Relaxed structures from a DFT study of the reaction N-Zr(NH2)(NMe2)2* + NH3 → N-Zr(NH2)2(NMe2)* + HNMe2 (co-reactant's ligand exchange; following N-H* + Zr(NMe2)4 → N-Zr(NMe2)3* + HNMe2 and then N-Zr(NMe2)3* + NH3 → N-Zr(NH2)(NMe2)2* + HNMe2; the grafted Zr is bonded to one NH and one NH2 of the surface) on β-Si3N4(0001) with 6.0 NH2 and 6.0 NH per nm²

They can include metastable forms, forms that only their symmetry keeps from distorting, and reference structures, such as a clean host or a free molecule. Many lattices were held, and may come from another functional. Learned potentials proposed many of the starting structures, and made any amorphous part.

A slab (2 C, 54 H, 72 N, 45 Si and 1 Zr atoms), relaxed in r2SCAN+rVV10 with the first 60 atoms held:
174
Lattice="13.1581 0 0 -6.5791 11.3953 0 0 0 27.5" pbc="T T F"
H 10.907 0.976 6
H 6.859 1.361 6
H 1.971 1.461 6
H 4.328 4.775 6
H 0.28 5.159 6
H 8.55 5.26 6
H -2.251 8.573 6
H 6.859 8.958 6
H 1.971 9.058 6
H 4.546 1.866 6.36
H -0.657 2.727 6.36
H 9.268 3.005 6.359
H -2.033 5.664 6.36
H 5.922 6.525 6.36
H 2.69 6.803 6.359
H 4.546 9.463 6.36
H -0.657 10.323 6.36
H -3.89 10.602 6.359
N 8.772 0 7.197
Si 10.487 0.212 7.197
Si 7.731 1.378 7.197
Si 1.52 2.207 7.197
N -0.203 2.392 7.197
N 4.609 2.426 7.197
N 8.752 2.779 7.197
N 2.193 3.798 7.197
Si 3.908 4.011 7.197
Si 1.152 5.177 7.197
Si 8.099 6.006 7.197
N -1.97 6.225 7.197
N 6.376 6.19 7.197
N 2.173 6.577 7.197
N -4.386 7.597 7.197
Si -2.672 7.809 7.197
Si 7.731 8.975 7.197
Si 1.52 9.804 7.197
N -0.203 9.989 7.197
N 4.609 10.023 7.197
N -4.406 10.375 7.197
N 4.386 0 8.649
N 10.985 1.02 8.649
N 1.97 1.372 8.649
N 6.782 1.406 8.649
Si 5.059 1.591 8.649
Si -1.152 2.42 8.649
Si 9.251 3.586 8.649
N -2.193 3.798 8.649
N 4.406 4.818 8.649
N 0.203 5.205 8.649
N 8.549 5.171 8.649
Si -1.52 5.39 8.649
Si 5.427 6.218 8.649
Si 2.672 7.384 8.649
N 4.386 7.597 8.649
N -2.173 8.617 8.649
N 1.97 8.969 8.649
N 6.782 9.003 8.649
Si 5.059 9.188 8.649
Si -1.152 10.017 8.649
Si -3.908 11.183 8.649
N 8.774 0.001 10.132
Si 10.495 0.201 10.103
Si 7.738 1.39 10.102
Si 1.507 2.208 10.103
N -0.219 2.392 10.094
N 4.618 2.413 10.093
N 8.76 2.791 10.093
N 2.193 3.799 10.134
Si 3.915 3.999 10.109
Si 1.159 5.187 10.102
Si 8.083 6.007 10.101
N -1.963 6.21 10.094
N 6.358 6.189 10.096
N 2.181 6.59 10.092
N -4.386 7.597 10.134
Si -2.664 7.796 10.102
Si 7.738 8.988 10.102
Si 1.507 9.807 10.099
N -0.218 9.988 10.093
N 4.619 10.01 10.096
N -4.399 10.39 10.094
Si 2.673 7.402 11.545
N 10.995 1.001 11.558
N 1.948 1.376 11.558
N 6.796 1.417 11.555
Si 5.074 1.586 11.553
Si -1.162 2.412 11.555
Si 9.245 3.601 11.553
N 10.963 3.798 11.645
N 4.412 4.794 11.567
N 0.217 5.222 11.556
N 8.53 5.173 11.555
Si -1.503 5.384 11.554
Si 5.413 6.199 11.559
N 4.39 7.597 11.646
N -2.16 8.593 11.558
N 1.957 8.976 11.552
N 6.797 9.019 11.557
Si 5.078 9.183 11.556
Si -1.165 10.006 11.552
Si -3.913 11.201 11.555
N -2.194 11.394 11.639
N -0.153 2.44 12.932
N 4.564 2.445 12.931
N 8.757 2.723 12.935
N -2.03 6.237 12.942
N 6.424 6.228 12.938
N 2.179 6.523 12.918
N -0.158 10.029 12.931
N 4.557 10.046 12.939
N -4.392 10.31 12.931
Si 10.479 0.228 13.02
Si 7.721 1.366 13.02
Si 1.543 2.207 13.029
Si 3.906 4.015 13.05
Si 1.147 5.16 13.025
Si 8.115 6.006 13.015
Si -2.679 7.821 13.021
Si 7.73 8.957 13.016
Si 1.534 9.815 13.007
N 8.775 0.002 13.188
N 2.197 3.802 13.194
N -4.383 7.593 13.184
H 4.176 1.818 13.637
H 9.513 2.681 13.619
H -0.508 3.091 13.631
H -2.502 5.606 13.594
H 2.885 6.579 13.646
H 6.096 6.922 13.612
H 4.157 9.411 13.629
H -3.637 10.271 13.617
H -0.494 10.715 13.609
H -0.598 5.82 14.348
N 10.933 1.129 14.427
N 6.723 1.301 14.428
N 2.069 1.352 14.424
N 8.678 5.166 14.421
N -2.228 8.718 14.426
N 2.036 8.946 14.429
N 6.725 8.891 14.424
H 1.769 0.388 14.488
H 8.348 4.217 14.545
N 4.423 4.745 14.51
H 5.357 5.13 14.54
N 0.218 5.21 14.469
H 1.585 8.038 14.498
H -1.248 8.942 14.537
H 11.921 1.31 14.552
H 6.059 2.052 14.569
H 6.069 9.651 14.552
H 3.795 5.237 15.134
H 10.513 0.791 15.284
H 7.221 1.087 15.283
H 1.879 1.857 15.286
H 8.582 5.7 15.275
H -2.629 8.376 15.29
H 7.232 8.699 15.279
H 1.856 9.482 15.272
H 2.645 7.304 16.107
H -1.816 4.199 16.369
Zr 0.926 5.058 16.399
H 2.791 3.076 16.615
N 2.418 6.467 16.634
N 1.861 3.299 16.961
H -2.686 5.545 17.114
C -1.909 4.784 17.295
H 3.11 6.366 17.369
H 1.651 2.681 17.735
N -0.643 5.388 17.666
H -2.284 4.107 18.079
H -1.467 7.033 18.713
C -0.744 6.211 18.849
H 0.225 6.656 19.088
H -1.076 5.627 19.722
